First-principles data

When the reaction Rh(acac)(cod)* → Rh(CH3C(O)CHC(CH2)O)(cod)* + H* on Rh(111) precovered with 23.5 B per nm² (1.57 nm² cell, acac: acetylacetonate, cod: 1,5-cyclooctadiene) is calculated with harmonic transition-state theory on RPBE//rev-vdW-DF2 (remark: the surface itself rearranges; an adsorbed state may be short-lived; the layer has a lower arrangement that the search missed; the search may have missed a lower arrangement of the layer; may be too fast, as any rise to the separated fragments isn't counted), the log10 of the forward rate constant in s⁻¹ (200 °C) is -1.1, the log10 of the forward rate constant in s⁻¹ (300 °C) is 1.2 and the log10 of the forward rate constant in s⁻¹ (400 °C) is 2.9.